DFT results

compound  symmetry  method  remark  mixing enthalpy with respect to R-3m Ba3Mn2O8 and R-3m Sr3Mn2O8 [meV per atom]
BaSr2Mn2O8  R3m, #160  r2SCAN+rVV10  doubtful: the cell and its end members may not have kept one structure  18.06